Simulation summary

Formula, Space group, System, Method, a_iso(¹⁴N) [MHz], ¹⁴N anisotropic hyperfine constant b (A∥ = a + 2b) [MHz], e²Qq/h (¹⁴N) [MHz], Integrated spin magnetization in the atom's Voronoi volume [electrons]
beta-Si3N4, P63/m, "vacancy of N next to a vacancy of Si, charge +1, spin 1, on the N site with 3 Si at a mean 1.73 Å, about C1 symmetry, nucleus: N with 3 Si at 1.70 to 1.74 Å, 4.83 Å from the atom with the most spin, mean of 2 alike", DD-PBE0 on HSE06 geometries, 3.15, 1.35, -2.23, 0.046
wurtzite gallium nitride, -, "Ga vacancy, charge 0, spin 3/2, about C3v symmetry, nucleus: N with 4 Ga at 1.94 to 1.96 Å, 3.03 Å from the atom with the most spin, mean of 9 alike", PBEsol on HSE06 geometries, 0.88, 0.77, 0.15, 0.044